Calculations on a freestanding (101) thin film (t = 1.88 nm) of HfAl3 in No. 139 (Al3Ti-type (D022), 21 atomic planes, Al termination on both sides, truncated 0.90 Å above the next Al layer) with RPBE on rescaled r²SCAN geometries (remark: this method missed its lab check on elements' work functions; partly reconstructed from the ideal cut) yield a work function of 4.06 eV. With rev-vdW-DF2, we obtain for an adlayer of IrCp on Ir(100) (surface cell area 1.19 nm²) an eΦ at an adsorbate coverage of 0.8 per nm² of 4.67 eV, an adsorbate Bader charge, averaged over the adlayer, at 0.8 adsorbates/nm² of 0.28 e, an eΦ at an adsorbate coverage of 1.7 per nm² of 4.11 eV, an adsorbate Bader charge, averaged over the adlayer, at 1.7 adsorbates/nm² of 0.19 e, an eΦ at an adsorbate coverage of 2.5 per nm² of 3.94 eV and an adsorbate Bader charge, averaged over the adlayer, at 2.5 adsorbates/nm² of 0.11 e. With rev-vdW-DF2//r²SCAN+rVV10, we obtain for S-covered ZrN(100) at a coverage of 14.3 S atoms/nm², starting from the clean surface (0.84 nm² surface cell) (remark: a rebuilt layer, which a real surface needn't reach; its electronic state is in doubt; the slab may be too thin) a work function of 5.04 eV and a change in surface work function compared with the surface before modification of 2.31 eV. With r²SCAN+rVV10, we obtain for initially bare Rh(111), after adsorbing 1.3 Cl per nm² (0.75 nm² cell) (remark: its electronic state is in doubt; r2SCAN+rVV10's magnetism here may be an artefact; this method missed its lab check on level shifts) a work function of 5.21 eV and a change in surface work function compared with the surface before modification of -0.03 eV. Calculations on a free-standing 1 nm diameter [100] nanowire of Co in Fm-3m (26 atoms per repeat) with r²SCAN on rescaled PBEsol geometries (remark: this method missed its lab check on elements' work functions) yield a work function of 4.04 eV. With RPBE on rescaled r²SCAN geometries, we obtain for a free-standing [2-1-10] nanowire (d = 0.76 nm) of Al3Pd2 in No. 164 (wire stoichiometry Al7Pd5, 12 atoms in the 1D unit cell) (remark: this method missed its lab check on elements' work functions; partly reconstructed from the ideal cut) a work function of 4.16 eV. Calculations on a freestanding (001) thin film (t = 3.66 nm) of Al3Zr (zirconium trialuminide) in No. 139 (D0₂₃ structure, symmetric Al-terminated slab of 25 layers, cut 2.14 Å above the next layer containing both Al and Zr) with DFT (r2SCAN) (remark: this method missed its lab check on elements' work functions) yield a work function of 4.20 eV. Calculations on CH3CH(CH2)CH3 adsorbates on η2-CuAl(001) with Al/Cu termination, b < c < a axis convention (surface cell area 1.23 nm²) with rev-vdW-DF2 yield an eΦ at an adsorbate coverage of 3.2 per nm² of 4.22 eV, an adsorbate Bader charge, averaged over the adlayer, at 3.2 adsorbates/nm² of -0.72 e, an eΦ at an adsorbate coverage of 4.1 per nm² of 4.43 eV, an adsorbate Bader charge, averaged over the adlayer, at 4.1 adsorbates/nm² of -0.70 e, an eΦ at an adsorbate coverage of 4.9 per nm² of 4.34 eV and an adsorbate Bader charge, averaged over the adlayer, at 4.9 adsorbates/nm² of -0.69 e. With rev-vdW-DF2, we obtain for an adlayer of atomic Cl on Al-terminated Ni2Al3(10-11) (1.21 nm² cell) (remark: the surface itself rearranges) an eΦ at an adsorbate coverage of 11.6 per nm² of 5.26 eV and an adsorbate Bader charge, averaged over the adlayer, at 11.6 adsorbates/nm² of -0.83 e. Calculations on a freestanding (110) thin film (t = 1.3 nm) of Al3Sc (scandium trialuminide) in No. 221 (9 atomic layers thick, Al-terminated top and bottom, top side covered with 4.2 ordered O adatoms per nm²) with RPBE on rescaled r²SCAN geometries (remark: this method missed its lab check on elements' work functions) yield an average work function of the top and bottom surfaces of 3.94 eV. With PBEsol on rescaled r²SCAN geometries, we obtain for a freestanding (100) thin film (t = 0.22 nm) of TaC (tantalum(IV) carbide) in No. 225 (1-atom-thick layer) (remark: this method missed its lab check on elements' work functions) a work function of 4.56 eV. Calculations on a freestanding (100) thin film (t = 0.44 nm) of OsSi (osmium monosilicide) in No. 221 (3 atomic planes, top and bottom surfaces terminated by silicon) with DFT (r2SCAN) (remark: this method missed its lab check on elements' work functions) yield a work function of 5.28 eV. With DFT (r2SCAN), we obtain for a freestanding (100) thin film (t = 1.22 nm) of AlPt in No. 198 (10-atomic-layer slab, both surfaces Al/Pt-terminated and cut 0.92 Å above the next Al/Pt layer, ordered O adlayer on the top surface at 4.2 atoms/nm²) (remark: this method missed its lab check on elements' work functions) an average work function of the top and bottom surfaces of 4.88 eV.